According to hybrid DFT (HSE06), an Al atom (bonded to 4 O at 1.75 to 1.87 Å; 2.4 Å from the defect's centre; 0.1 Å into the amorphous Al2O3 from the interface) at an O vacancy with added H (charge +3; 1.6 Å into the amorphous Al2O3 from the interface) in a stack of amorphous Al₂O₃ on (-201) β-Ga₂O₃ (remark: one small model of the interface; the glass has partly ordered; includes a wider rearrangement of the stack; atoms move off their sites; the passivant doesn't stay bonded at the defect) has a ground-state intrinsic atomic orbital charge q_IAO of Al of 1.36 e.

According to LAK on r2SCAN geometries, a Ga atom (bonded to 5 O; 3.86 Å from the defect) at an O vacancy (charge +2; the missing O was bonded to 1 In and 2 Zn; nearest metals Zn at 2.0 Å, In at 2.0 Å, Zn at 2.1 Å, Ga at 3.5 Å and In at 3.7 Å) in amorphous InGaZnO_x (In/Ga/Zn molar ratio 1/2/1) (remark: such values missed their lab check; a learned potential made the glass; includes a lasting rearrangement of the glass) has a NQCC C_Q for Ga-71 of 20.1 MHz.

At the binary-encounter-Bethe (BEB) theory on G0W0 levels//ωB97X-D3(BJ) level, gaseous SeH(SiH3) (name: hydrido(silyl)selenium) (remark: not checked against measurements) shows a σ_ion (total, electron impact, 70 eV) of 9.45 Å², a σ_ion (total, electron impact, 100 eV) of 8.68 Å², a σ_ion (total, electron impact, 200 eV) of 6.33 Å², a σ_ion (total, electron impact, 500 eV) of 3.47 Å² and a σ_ion (total, electron impact, 1000 eV) of 2.04 Å².

At the HSE06-D3(BJ)//r2SCAN+rVV10 level, the etch step *InF3 + *O + HF(g) + HF(g) → *InF3-F + *O-H + HF(g) (HF splitting its H-F bond over InF3 and O, with a second HF as the proton's relay) on fluorinated bixbyite In2O3(111), with 10.1 F per nm² (at a site with one In that starts bonded to O at 2.09, O at 2.17, O at 2.29, F at 2.11, F at 2.16 and F at 2.24 Å, 1.78 nm² cell) (remark: a surface atom is also pulled from its site; one edge is a state of the slab's back; the surface has many forms, and lower ones may exist) shows a calculated band gap E_g of the thin slab after reaction (surface states included, any gas-phase product removed) of 2.54 eV, a highest occupied energy level of the slab relative to vacuum after the reaction step and removal of any gaseous product of -8.39 eV and a lowest unoccupied energy level of the slab relative to vacuum after the reaction step and removal of any gaseous product of -5.85 eV.

According to HISS, the complex formed by a vacancy on the oxygen sublattice and a carbon atom occupying an oxygen lattice site (V_O–C_O) in monoclinic hafnium oxide (at O sites with 4 Hf neighbors (average 2.20 Å) and 3 Hf neighbors (average 2.08 Å), spin moment 0 μB in the +2 charge state and 1 μB in the +1 charge state, with the +2 charge state in a metastable structure) (remark: one charge is never the lowest (negative U); a lower electronic state was found; such values missed their lab check) has a lattice relaxation energy in charge state +2, starting from the relaxed structure of charge state +1 of 1.63 eV and a lattice relaxation energy in charge state +1, starting from the relaxed structure of charge state +2 of 3.49 eV.

According to HSE06 ΔSCF on r2SCAN geometries, an O atom (neighbours Zn at 2.01 Å (which has 4 O), Zn at 2.03 Å (5 O), Zn at 2.04 Å (3 O), Zn at 2.05 Å (5 O); 3.37 Å from the defect) at an O vacancy with one H 2.4 Å away (charge -1; as H on metal; the missing O was bonded to 1 In and 2 Zn; the metals nearest to the vacant site are Zn at 1.5 Å, Zn at 1.6 Å, In at 2.4 Å, Zn at 2.8 Å and Zn at 2.9 Å) in amorphous In-Ga-Zn oxide (In:Ga:Zn = 5:1:6) (remark: not checked against measurements; a learned potential made the glass; it may ionize in a larger cell; metals trap two of the electrons, and in HSE06 such forms are almost never as stable as charge +1; without the cell's charged background, about 0.2 eV higher per unit of positive charge) has a core-electron binding energy shift ΔCEBE of O 1s from the O mean in the defect-free film of -0.62 eV.

At the ωB97M-V/SMD//B3LYP-D4 level, the third transition state in the aqueous cleavage of the Si-Si bond of SiF3-Si(SiH3)(GeH3)2 (a cluster model of SiGe) by F⁻ (3 further explicit waters, etchant at 1 mol/L, associative path; at this point: Si-Si breaks and H transfer) shows a Si–Si(leaving group) Wiberg bond index of 0.08, an intrinsic atomic orbital partial charge on the central silicon atom of 2.05 e and an intrinsic atomic orbital (IAO) charge of the departing silicon of -0.43 e.

At the harmonic transition-state theory on rev-vdW-DF2 level, the reaction CH2C(C)CH2* → CH2C(C)CH* + H* on Al-terminated RuAl(100) precovered with 1.9 tmm per nm² (1.07 nm² cell, tmm: trimethylenemethane) (remark: this method missed its lab check on clean surfaces' barriers) shows a 300 °C reverse rate constant per site at unit coverages, log10(k/s⁻¹) of 8.9.

At the PBEsol on HSE06 geometries level, the complex formed by an yttrium atom occupying a zirconium lattice site and a fluorine atom occupying an oxygen lattice site (Y_Zr–F_O) in m-zirconia (charge -1, spin 1/2, on the O site with 3 Zr at a mean 2.09 Å, about C1 symmetry, nucleus: Zr with 7 O at 2.06 to 2.25 Å, 3.4 Å from the atom with the most spin) (remark: hardly checked against measurements for such a metal; much of the isotropic part may be the PAW potential's error; the isotropic part is numerically unsure by about 3 MHz; the orbital term is left out, and may be large; the isotropic part lacks core polarization) shows an a_iso(⁹¹Zr) of -1.21 MHz.

At the PBEsol ΔSCF on r2SCAN+rVV10 geometries level, a C atom (bonded to 3 H and C; one of 9 alike) of intact adsorbed Ta(NtBu)(NEt2)3 on clean Si(100)-p(2×2) with buckled dimers (θ = 0.42 nm⁻²) (remark: not checked against measurements; at best metastable, as a reacted form is lower) shows a core-level C 1s binding-energy shift (relative to C bonded to 3 H and C in gaseous Ta(NtBu)(NEt2)3, a mean over 9 such atoms) of 0.33 eV.

At the RPBE//r2SCAN+rVV10 level, the reaction NMe2* → NMe* + CH3* (ligand's decomposition on a metal; following HNMe2 → NMe2* + H) on unpassivated Rh(111) surface (cell cross-section 0.99 nm² parallel to the surface) (remark: not checked against measurements; its electronic state is in doubt; r2SCAN+rVV10's magnetism here may be an artefact) shows a barrier height of 1.57 eV and an energy barrier of the reverse step of 1.70 eV.

At the DFT (r2SCAN) level, the complex formed by a vacancy on the zirconium sublattice and a vacancy on the oxygen sublattice (V_Zr–V_O) in ordered Hf₀.₅Zr₀.₅O₂ [Pc] (O site, CN = 1 Hf + 2 Zr, ⟨d⟩ = 2.11 Å, M = 0 μB (q = 0) and 1 μB (q = -1)) (remark: one charge is never the lowest (negative U); the host also self-traps holes; such energies were too low in their lab check) shows a vertical photoionisation energy for hole release from charge state 0 of 4.25 eV.

At the rev-vdW-DF2 level, the surface reaction Si₂H₆_ads → SiH₃SiH₂_ads + H_ads on Mo(321) with 6.3 × 10¹⁴ cm⁻² of preadsorbed I (1.11 nm² of surface per periodic cell) (remark: this method missed its lab check on clean surfaces' barriers; the layer rearranges into a higher form than its reference, and a lower one may exist; an adsorbate has partly split; the saddle is mainly another motion than the bond's breaking) shows an activation barrier for the back reaction starting from separately adsorbed products of 0.96 eV.

According to DFT (r2SCAN), the complex formed by an aluminum atom occupying a tin lattice site and an aluminum atom occupying a tin lattice site (Al_Sn–Al_Sn) in rutile tin dioxide [P4₂/mnm] (most favourable atomic arrangement for each defect charge) (remark: the pair may not be bound; not checked against measurements) has a (−1/−2) charge transition level above the VBM of 0.74 eV, a pressure coefficient of ε(-1/-2) − E_V of 5 meV/GPa and a pressure dependence of the (-1/-2) level depth below E_C, d(E_C − E_T)/dP of 49 meV/GPa.

According to HSE06-D3(BJ)//r2SCAN+rVV10, the reaction O-Pd(acac)* + N2H4 → O-Pd(NHNH2)* + Hacac (co-reactant's ligand exchange; following O-H* + Pd(acac)2 → O-Pd(acac)* + Hacac; the grafted Pd is bonded to one O and one OH of the surface) on OH-terminated α-cristobalite SiO₂(101) with 4.9 OH nm⁻² as single silanols (calculated in a cell of 1.63 square nanometers) (remark: its electronic state is in doubt) has a calculated thin-slab E_g including surface states after reaction and desorption of any gaseous byproduct of 2.48 eV, a highest occupied level of the slab relative to the vacuum level after the reaction and removal of any gaseous product of -6.05 eV and a slab LUMO energy relative to vacuum after the reaction step (any gaseous product removed) of -3.56 eV.

According to LAK on r2SCAN geometries, an O atom (bonded to 3 In and 1 Ga; 2.75 Å from the defect) at interstitial H (charge -1; as a hydroxyl; nearest metals Ga at 2.3 Å, In at 2.7 Å, Zn at 2.7 Å, In at 2.9 Å and In at 3.0 Å) in amorphous InGaZnO_x (In/Ga/Zn molar ratio 2/1/3) (remark: such values missed their lab check; a learned potential made the glass; the structure isn't a minimum in HSE06; it may ionize in a larger cell; metals trap two of the electrons, and in HSE06 such forms are almost never as stable as charge +1) has a ¹⁷O quadrupolar coupling constant C_Q of 1.63 MHz.